Simulation summary

When SrIr2Si2 (strontium iridium silicide) [P4/nmm, No. 129] is calculated with DFT-r2SCAN, the permittivity at 633 nm (ε1) is -5.1 and the permittivity at 633 nm (ε2) is 13.

When ordered Mg2.5Zn2.5Rh [C2/m, No. 12] is calculated with DFT-r2SCAN, the permittivity at 633 nm (ε1) is -3.8 and the permittivity at 633 nm (ε2) is 27.